First-principles data

| Compound | Symmetry | Case | Method | Remark | Result |
|---|---|---|---|---|---|
| V8Mo4Cr | C2/m | (001) surface, 9.1 Å film | HSE03 | - | D(E) averaged from about 0.2 eV below to about 0.2 eV above E<sub>F</sub> 0.752 states/eV per atom |
| lithium silver carbide LiAgC<sub>2</sub> | #187 | (11-20) facet, film 5.6 angstroms in thickness | HLE16 | - | ionisation energy 6.98 eV |
| intermetallic YPdAuIn | #216 | neutral point defect V<sub>Pd</sub>, 32-site supercell, all Δμ = 0 relative to the elemental phases | HSE06 hybrid DFT | doubtful: it includes the strain energy of another functional's geometry | formation energy 1.23 eV |
| intermetallic MgZnGaAl<sub>2</sub> | #107 | point defect Li<sub>Mg</sub>, 1/5 substitution | PET-MAD-S 1.6 (machine-learned potential) | - | substitutional energy -0.43 eV |
| MoIr | - | (110) film, about 10 Å thick ({100} on the underlying cubic axes) | DFT (PBEsol) | - | vacuum work function 4.73 eV |
| intermetallic Ti<sub>3</sub>Cu<sub>2</sub>Ga | #123 | (110) facet, film 3.9 angstroms in thickness | r2SCAN meta-GGA | - | average nearest-neighbor distance 2.521 Å; film thickness t from the outermost nuclear positions 2.155 Å; minimum nearest-neighbour distance 2.445 Å |
| B5As3Sb2 | C2 | (100) surface, 3.9 Å film | DFT (PBEsol) | - | specific surface energy 1.58 J/m² |
| intermetallic CaMg<sub>8</sub>Al<sub>4</sub> | #12 | neutral point defect Mg<sub>i</sub>, 26 atoms/cell | r2SCAN meta-GGA | - | D(E) averaged from about 0.4 eV below to about 0.4 eV above E<sub>F</sub> 0.369 states/eV per atom |
| Ca4La | R-3m | - | r2SCAN+SOC | - | D(E) averaged from about 0.2 eV below to about 0.2 eV above E<sub>F</sub> 1.451 states/eV per atom |
| Ta2Mo3 | P4/mmm | (001) surface, 8.0 Å film | HSE06 hybrid DFT | - | D(E) averaged from about 0.2 eV below to about 0.2 eV above E<sub>F</sub> 1.218 states/eV per atom |
| Cd4S3Se | Pmmm | - | HSE06 hybrid DFT | - | formation energy -0.60 eV per atom |
| barium calcium oxide Ba<sub>3</sub>CaO<sub>4</sub> | #221 | - | DFT (PBEsol) | doubtful: two programs disagree under PBEsol | formation energy -2.63 eV per atom |